Calculated properties

Na2CuH3 (Cmce) by r2SCAN => E_f -0.23 eV per atom
Mg4ZrAg (P4/mmm) by r2SCAN => E_f -0.07 eV per atom
Nb10C7 (C2/m) by r2SCAN => E_f -0.61 eV per atom
RbBr2Cl4 (I-42d) by r2SCAN+rVV10 => E_f -0.75 eV per atom
Cs3Ca2NpSe6 (C2/m) by r2SCAN+rVV10 => E_f -1.75 eV per atom
Rb3Na2UF9 (P-3m1) by r2SCAN+U => E_f -3.30 eV per atom
Pt3Cu (Cmmm) by r2SCAN => E_f -0.14 eV per atom
Y6GeS5 (C2/m) by r2SCAN => E_f -2.11 eV per atom